- L12 Cu3Ag [Pm-3m]: DFT-LDA (remark: doubtful) avg. Fermi velocity vF 8.786 10⁵ m/s
- Ba2ZnMg [Imm2], on the lattice of Ba2ZnAl: GGA-PBEsol avg. Fermi velocity vF 3.238 10⁵ m/s
- tetragonal indium bismuthide [P4/nmm], biaxial ε∥ = -3.6%, (100) plane: r²SCAN (remark: doubtful) avg. Fermi velocity vF 6.173 10⁵ m/s, E_strain 10.68 meV/atom
- tetragonal Co2MoNi [P4/mmm]: r²SCAN avg. Fermi velocity vF 2.211 10⁵ m/s, GH 128.8 GPa, VRH-averaged elastic modulus E 334.2 GPa, single-crystal elastic constant C11 394.0 GPa, single-crystal elastic constant C12 211.8 GPa, single-crystal elastic constant C13 212.8 GPa